At the r²SCAN level, Ni substituting for Cu (NiCu) (14-fold site) in Cu₁₇In₂ intermetallic in R3̄m, no. 166 (sublattice concentration 1/34) shows a substitution energy E_sub of 0.07 eV. According to r2SCAN+rVV10, S substituting for N (SN) (site 2 of 2) in Ta₂WCN₂ in P1, no. 1 (sublattice concentration 1/12) (remark: doubtful: it includes the strain energy of another functional's geometry) has a substitution energy E_sub of 3.42 eV.